Simulation summary

compound & symmetry & case & theory & remark & change in the rigid work of separation per O atom (from the pure crystal's) [eV] & peak traction (in rigid separation) [GPa] & relative change in the peak traction (from the pure crystal's) [%] \\
\hline
TiN & Fm-3m & cleavage through a sheet of O on N sites in the (100) plane, 2.79 O per nm² or 1 per 4 primitive cells of the plane, neutral cell, cut between atomic planes 2.12 Å apart, with Ti and N outermost on both sides & r2SCAN & not checked against measurements & -0.30 & 30.9 & -3.5 \\